First-principles data

rh-In2O3, Te incorporated on the In sublattice, 1 in every 16 substituted by r2SCAN+rVV10 → calculated widest DOS gap near the Fermi level E_F 1.172 eV, calculated occupied-unoccupied gap 0.000 eV; vs lab value: undoped In2O3 (corundum type, R-3c): band gap = 3.0 eV (approximate)
K2Sn4SeS7 (P1) by PET-MAD-S 1.6 (machine-learned potential) → polycrystalline shear modulus in the Voigt-Reuss-Hill approximation 8.83 GPa, Hill-averaged Young's modulus 22.79 GPa, frequency of the highest optical mode at Γ in the computed cell 386.8 cm^-1, mixing energy relative to KSn2Se4 and KSn2S4 in the Cm structure 0.967 meV per atom, VRH Poisson's ratio 0.291, polycrystalline longitudinal sound velocity 2.982 km s⁻¹
Ag2RaS4Sn (No. 23) by PET-MAD-S 1.6 (machine-learned potential) → bulk modulus B_0 34 GPa
(001) Nb4O5 surface (No. 137), film 7.2 angstroms in thickness by r2SCAN+SOC → density of states within about 0.2 eV of the Fermi energy 0.247 states/eV per atom
Sc2InAlN4 (P4/mmm), (110) surface, 11.1 Å film by r2SCAN meta-GGA → conduction band minimum below the vacuum level 3.17 eV
(001) RuV3 surface (No. 63), film 4.2 angstroms in thickness by r2SCAN+SOC → WF 4.55 eV
HfSnSSe3 (Pm), sheet, 2 layers by MS-B86bl → density of states within about 0.2 eV of the Fermi energy 0.134 states/eV per atom
Ag4Al3 (No. 1), neutral interstitial B, supercell of 28 atoms, under aluminum-rich conditions by DFT (PBEsol) → energy of formation 1.07 eV